DFT results

According to r2SCAN with spin–orbit coupling + Boltzmann transport with a constant relaxation time, W5Si3 (No. 140) (structure optimized with r2SCAN) (remark: the same calculation in r2SCAN missed its lab check on Hall coefficients for a constant mean free path; a component's sign depends on the scattering that is assumed) has an ordinary low-field Hall coefficient R_H for B ∥ a at 295 K (negative for electrons) of -3.07 ×10⁻¹⁰ m³/C, an ordinary part of the weak-field Hall coefficient at 295 K for H//c (R_H < 0 if electron-like) of 1.59 ×10⁻¹⁰ m³/C and a directional mean of the ordinary Hall coefficient for ω_cτ ≪ 1 at 295 K (R_H < 0 for electrons) of -1.51 ×10⁻¹⁰ m³/C.